First-principles data

Compound  Space group  Functional  Result
nickel cobalt oxide Ni₃Co₃O₈  R3̄m, No. 166  r²SCAN+U  magnetic moment per atom 0.21 Bohr magnetons per atom
CaAlBO₄  I4̄, No. 82  r2SCAN  ΔHf -3.10 eV per atom
intermetallic La₃Pt₂  R3̄, No. 148  r2SCAN  cell volume per atom 28.0 Å3/atom
barium manganese bismuth antimonide BaMnBiSb  I4/mmm, No. 139  r2SCAN  ΔHf -0.78 eV per atom